Within PBE, monoclinic WVSi4 (space group C2/m) ((001) biaxial strain, ε = +1%) is found to have a longest center-to-vertex distance in the V coordination polyhedron of 2.646 Å and a strain along the (001) plane normal of -0.596 %.

Within PBEsol, TiV2NbO8 (space group Pm) (+1% biaxial strain in the (010) plane) is found to have a longest center-to-vertex distance in the V coordination polyhedron of 1.982 Å and a strain along the (010) plane normal of -0.658 %.